cobalt silicide CoSi2 (space group No. 225), CaF2-type, under uniaxial tensile stress along [111] by RPBE (remark: not checked against measurements; in r2SCAN an instability sets in before the peak) → engineering strain at the peak of the tensile stress–strain curve 30 %
clean Si(001)-(2×1) surface, reaction SiH3CH3(g) → SiH2CH3* + H* (dissociative adsorption; SiH2CH3 goes to the C atom and H to the Si atom) at the two atoms of one dimer (bare Si and bare C), in-plane supercell area 2.36 nm² by r2SCAN+rVV10 (remark: this method missed its lab check on barriers) → activation energy from the adsorbed state 0.10 eV, saddle-point energy relative to the separated reactants -0.34 eV, barrier for the reverse reaction 1.97 eV, overall barrier height, largest energy difference between any state and a later, higher one 0.10 eV
gas-phase reaction [Cd(OH)2]2 → 2 Cd(OH)2 by a collision-limit estimate on ωB97M(2)//PBE0-D3(BJ) (remark: not checked against measurements; a structure keeps a stray imaginary mode) → log₁₀ of the upper-bound high-pressure-limit rate coefficient in s⁻¹ at 200 °C 1.7, log₁₀ of the upper-bound high-pressure-limit rate coefficient in s⁻¹ at 300 °C 4.5, log₁₀ of the upper-bound high-pressure-limit rate coefficient in s⁻¹ at 400 °C 6.4
surface dissociation step CHCHCHC* + * → CHCHCC* + H* on Al/Ir-terminated IrAl(110) by harmonic transition-state theory on RPBE//rev-vdW-DF2 → decadic logarithm of the forward rate coefficient in s⁻¹ at 200 °C 0.5, decadic logarithm of the forward rate coefficient in s⁻¹ at 300 °C 2.7, decadic logarithm of the forward rate coefficient in s⁻¹ at 400 °C 4.3, log₁₀(k_−1/s⁻¹), reverse step, per site with θ = 1 for each reacting adsorbate, T = 300 °C 2.0
O-site N dopant in amorphous InGaZnO (In/Ga/Zn = 3/1/1), O site originally coordinated by two Zn at 2.00 and 2.06 Å and two In at 2.12 and 2.21 Å by DD-PBE0 (remark: a learned potential made the glass; not checked against measurements, and a related check on crystals missed; one site in one model) → (+/-) defect level below the bottom of the conduction band 0.90 eV, (+/-) defect level above the top of the valence band 2.00 eV
bcc V, structure optimized with r2SCAN by HSE06 + Boltzmann transport with a constant mean free path (remark: the same calculation in r2SCAN missed its lab check) → ordinary Hall coefficient for ωcτ ≪ 1 at 295 K (RH < 0 for electrons) 0.698 ×10⁻¹⁰ m³/C
near-surface O out-diffusion in Ta(110), θ_O = 1.6 nm⁻², IS: lowest subsurface minimum at depth ≤ 2.15 Å, FS: lowest on-surface minimum by RPBE + harmonic transition-state theory on rescaled rev-vdW-DF2 geometries and vibrations → decimal logarithm of the rate constant k in reciprocal seconds at 200 °C 11.9, decimal logarithm of the rate constant k in reciprocal seconds at 300 °C 12.1, decimal logarithm of the rate constant k in reciprocal seconds at 400 °C 12.2
bare Mo(110) surface, reaction [S]* + MoO2Cl2 → Cl* + [S]MoO2Cl* at a full inhibitor layer of hexanethiol (bound by HexSH → C6H13* + S* + ½ H2; 2.6 per nm²), 1.54 nm² supercell, gas pressure 10 Pa by transition-state theory on optB88-vdW//r2SCAN+rVV10 (remark: not checked against measurements; from a constrained structure, not a true saddle; the product can fall back, so it assumes a further step that takes 1 s; with estimated vibrations) → log₁₀ of the net reaction rate per surface site (s⁻¹) at 250 °C, side reactions ignored -2.6, log₁₀ of the net reaction rate per surface site (s⁻¹) at 400 °C, side reactions ignored -2.0, log₁₀ of the net reaction rate per surface site (s⁻¹) at 550 °C, side reactions ignored -2.5
the gas-phase reaction Ru(PhEt)(chd) → Ru(PhEt) + chd, PhEt: ethylbenzene, chd: 1,3-cyclohexadiene by ωB97M-V//PBE0-D3(BJ) (remark: not checked against measurements; unsure, as CCSD(T) disagrees) → BDE at 298 K 337.2 kJ mol⁻¹, reaction Gibbs energy, ΔrG, at T = 298 K and p = 1 bar 274 kJ mol⁻¹, reaction Gibbs energy, ΔrG, at T = 500 K and p = 1 bar 230 kJ mol⁻¹, reaction Gibbs energy, ΔrG, at T = 700 K and p = 1 bar 186 kJ mol⁻¹
fluorinated m-ZrO2(-111) with 18.0 F/nm², ligand transfer F* + SiCl2(CH3)2 → Cl* + SiFCl(CH3)2, which hands Cl to a top Zr atom (originally bonded to 5 F and 3 O), 1.33 nm² slab cell by r2SCAN+rVV10 (remark: the product has a lower form; the starting site has a lower form; the surface is metastable, as it has a lower form) → ZPVE correction to ΔE_rxn (separated products relative to separated reactants) 0.01 eV
a-InGaZnO4, O atom (bonded to 1 In, 1 Ga and 2 Zn; 3.97 Å from the defect) at interstitial H (charge -1; as a hydroxyl; nearest metals Zn at 2.3 Å, Ga at 2.4 Å, Zn at 2.6 Å, Ga at 2.7 Å and Zn at 2.7 Å) by HSE06 on r2SCAN geometries (remark: such values missed their lab check; a learned potential made the glass; the structure isn't a minimum in HSE06; it may ionize in a larger cell; metals trap two of the electrons, and in HSE06 such forms are almost never as stable as charge +1; includes a lasting rearrangement of the glass; the sign means little, as η is near 1) → ¹⁷O quadrupole coupling constant (C_Q) -2.53 MHz
reactant complex of the gas-phase protolysis IrCp(CO)2 + HCOOH → Ir(HCOO)(CO)2 + CpH, calculated as a singlet by PBE0-D3(BJ)//ωB97X-D3(BJ) (remark: not checked against measurements) → enthalpy change from the free reactants at 298 K -34.6 kJ mol⁻¹
D023 Pd3Tl, structure optimized with r2SCAN by r2SCAN + SOC + Boltzmann transport with a constant relaxation time (remark: the same calculation in r2SCAN missed its lab check on Hall coefficients for a constant mean free path) → ordinary RH at 295 K (H ∥ a, low-field limit, negative if electron-like) 13.7 ×10⁻¹⁰ m³/C, normal Hall coefficient at 295 K in a weak magnetic field parallel to c (negative for n-type conduction) -0.327 ×10⁻¹⁰ m³/C, ordinary Hall coefficient R0 in the weak-field limit at 295 K, averaged over directions (negative for electron-like carriers) 9.01 ×10⁻¹⁰ m³/C
surface-bound Ru(CH3C(O)CHC(CH2)O) on ruthenium (10-15) by rev-vdW-DF2 (remark: this method missed its lab check) → ΔE_form (ref. Ru(s), CH4(g), H2O(g), H2(g)) 3.36 eV
gas-phase electron-impact dissociative ionization Mo(CO)(NH3) + e⁻ → CO⁺ + Mo(NH3) + 2e⁻ by B2GP-PLYP-D3(BJ)//ωB97X-D3(BJ) (remark: not checked against measurements; a ground state's spin is unsure) → thermochemical threshold at 0 K 15.37 eV
the reaction SiOC(CH3)(CHC(CH3)(O))* → acac* + Si* on Ni/Si-terminated NiSi(010) (axes b < a < c), acac: acetylacetonate by r2SCAN+rVV10//rev-vdW-DF2 (remark: not checked against measurements) → ΔE_rxn (species adsorbed separately) -0.70 eV